deformation-type (intrinsic) stacking fault on (111) in a random fcc Al0.833Mg0.167 alloy, neglecting segregation by RPBE on r2SCAN geometries (remark: the same calculation in r2SCAN missed its lab check) → fault energy 92.7 mJ/m²
InN [P63mc], (11-20) IDB* by HSE06 on r2SCAN geometries (remark: not checked against measurements) → fault energy 227 mJ/m²
AlN [P63mc], intrinsic I2 fault on the (0001) plane, normal strain of +3% across the plane (positive = tensile), σ⊥ held at the resulting value and its work included by r2SCAN (remark: not checked against measurements) → fault energy 147 mJ/m²
BN [F-43m], coherent twin interface on the (111) plane, rotation twin, p = 10×10²⁰ cm⁻³ by LDA on r2SCAN geometries (remark: not checked against measurements) → fault energy 82.3 mJ/m²